At the DFT-LDA level, a neutral Sb vacancy (site 2 of 3) in Ga8PAs4Sb3 (R3m) (48-atom cell) (remark: doubtful) shows a net spin moment of the cell of 0.000 μB and a largest spin moment on one atom of 0.000 μB.
According to vdW-DF-C09, a neutral boron self-interstitial (Bᵢ) in Al₃B₂P₅ (No. 160) (30-site supercell) (remark: doubtful) has a net spin moment of the cell of 0.351 μB and a largest spin moment on one atom of 0.075 μB.